Compound	Space group	Theory	Result
CeOsSi3	I4mm	r²SCAN	imaginary dielectric function ε_2 (interband only) at 0.5 eV 35; imaginary dielectric function ε_2 (interband only) at 0.75 eV 34; imaginary dielectric function ε_2 (interband only) at 1 eV 33; imaginary dielectric function ε_2 (interband only) at 1.25 eV 27; imaginary dielectric function ε_2 (interband only) at 1.5 eV 29; imaginary dielectric function ε_2 (interband only) at 2 eV 19
CrNiRh2	Pmmm	r²SCAN	imaginary dielectric function ε_2 (interband only) at 0.5 eV 153; imaginary dielectric function ε_2 (interband only) at 0.75 eV 94; imaginary dielectric function ε_2 (interband only) at 1 eV 70; imaginary dielectric function ε_2 (interband only) at 1.25 eV 46; imaginary dielectric function ε_2 (interband only) at 1.5 eV 38; imaginary dielectric function ε_2 (interband only) at 2 eV 27
Ca7Bi3N2	Cmmm	r2SCAN+rVV10	imaginary dielectric function ε_2 (interband only) at 3 eV 9.3; imaginary dielectric function ε_2 (interband only) at 5 eV 9.2
CaCu3Sn2	C2/m	r²SCAN	imaginary dielectric function ε_2 (interband only) at 3 eV 12; imaginary dielectric function ε_2 (interband only) at 5 eV 5.6
SrNiPdGe2	I-4m2	r²SCAN	imaginary dielectric function ε_2 (interband only) at 3 eV 12; imaginary dielectric function ε_2 (interband only) at 5 eV 6.2
Zn7Al2	P-31m	r²SCAN	imaginary dielectric function ε_2 (interband only) at 3 eV 12; imaginary dielectric function ε_2 (interband only) at 5 eV 1.6
TaW2Mo3	P4/mmm	r²SCAN	imaginary dielectric function ε_2 (interband only) at 0.5 eV 21; imaginary dielectric function ε_2 (interband only) at 0.75 eV 20; imaginary dielectric function ε_2 (interband only) at 1 eV 29; imaginary dielectric function ε_2 (interband only) at 1.25 eV 36; imaginary dielectric function ε_2 (interband only) at 1.5 eV 35; imaginary dielectric function ε_2 (interband only) at 2 eV 22
PtAl3	P2_1/m	r²SCAN	imaginary dielectric function ε_2 (interband only) at 0.5 eV 28; imaginary dielectric function ε_2 (interband only) at 0.75 eV 35; imaginary dielectric function ε_2 (interband only) at 1 eV 27; imaginary dielectric function ε_2 (interband only) at 1.25 eV 30; imaginary dielectric function ε_2 (interband only) at 1.5 eV 34; imaginary dielectric function ε_2 (interband only) at 2 eV 23
HfNi2Sn2	P4/nmm	r²SCAN	imaginary dielectric function ε_2 (interband only) at 3 eV 14; imaginary dielectric function ε_2 (interband only) at 5 eV 9.9
SrAgAu	Pnma	r²SCAN	imaginary dielectric function ε_2 (interband only) at 0.5 eV 46; imaginary dielectric function ε_2 (interband only) at 0.75 eV 37; imaginary dielectric function ε_2 (interband only) at 1 eV 20; imaginary dielectric function ε_2 (interband only) at 1.25 eV 14; imaginary dielectric function ε_2 (interband only) at 1.5 eV 14; imaginary dielectric function ε_2 (interband only) at 2 eV 19
Sc4NiPd2	R-3m	r²SCAN	imaginary dielectric function ε_2 (interband only) at 0.5 eV 64; imaginary dielectric function ε_2 (interband only) at 0.75 eV 61; imaginary dielectric function ε_2 (interband only) at 1 eV 37; imaginary dielectric function ε_2 (interband only) at 1.25 eV 21; imaginary dielectric function ε_2 (interband only) at 1.5 eV 15; imaginary dielectric function ε_2 (interband only) at 2 eV 9.2
ScZrCoRu	P4mm	r²SCAN	imaginary dielectric function ε_2 (interband only) at 0.5 eV 22; imaginary dielectric function ε_2 (interband only) at 0.75 eV 26; imaginary dielectric function ε_2 (interband only) at 1 eV 24; imaginary dielectric function ε_2 (interband only) at 1.25 eV 25; imaginary dielectric function ε_2 (interband only) at 1.5 eV 24; imaginary dielectric function ε_2 (interband only) at 2 eV 18